Calculated properties

When GaAu2Mn in Fm-3m, cubic is calculated with WC, the density of states within about 0.4 eV of the Fermi level is 0.421 states/eV per atom, the spin polarisation near the Fermi level is -18.82 % and the largest spin moment on one atom is 3.867 μB.